Simulation summary

Within PBE0, TiSnSe4 (P3m1) (at 1.5 GPa) (remark: doubtful: the step to a band edge, which was taken from another method's bands, may not hold here) is found to have a calculated minimum vertical band gap of 1.454 eV. Within SevenNet-l3i5 (machine-learned potential), trigonal Cd$_6$S$_3$Se$_2$Te (No. 156) is found to have a single-crystal elastic constant C44 of 12.40 GPa. A 2D sheet of BiSbS$_3$ was studied in GGA-PBE, where its formation energy from the elements equals -0.27 eV atom⁻¹. orthorhombic ordered SnS$_{0.5}$Se$_{0.5}$ (No. 31) was studied in r2SCAN+rVV10 (remark: without LO-TO splitting), where its highest-frequency Γ mode without LO–TO splitting equals 265 cm-1. Within MACE-MPA-0 (machine-learned potential), cubic KAs$_2$ (No. 227) is found to have a wavenumber of the lowest-lying optical phonon at the Brillouin zone centre (negative if imaginary) of -111.0 cm-1. Within GGA-PBE, orthorhombic TiPtSiGe (No. 31) (+3% axial strain along [100] at fixed cross-section) (remark: doubtful: the average over energy may be far from the value at the Fermi level itself, and can even change the other way) is found to have a density of states N(E) averaged over approximately E$_F$ ± 0.2 eV of 0.417 states/eV per atom. B2 cobalt aluminide (No. 221) was studied in EAM (force field), where its average volume per atom equals 10.9 Å³ per atom. cubic ordered Nb$_{0.5}$Ta$_{0.5}$ (No. 221) was studied in GGA-PBEsol (remark: without LO-TO splitting), where its highest-frequency Γ mode without LO–TO splitting equals 198 cm-1.